DFT results

Task: estimate the PBEsol result for Pb₃CdSn₂S₆ (space group C2/m).
Answer: formation enthalpy -0.5 eV/atom

Task: estimate the optB88-vdW result for La₄N₂Te₃ (space group C2/c) (remark: doubtful: it includes the strain energy of another functional's geometry).
Answer: formation enthalpy -1.7 eV/atom

Task: estimate the MACE-MPA-0 (machine-learned potential) result for RbLiCd₃O₄ (space group Cm).
Answer: formation enthalpy -1.3 eV/atom

Task: estimate the r²SCAN+D3(BJ) result for Rb₂NaTcO₄ (space group I-4).
Answer: formation enthalpy -1.7 eV/atom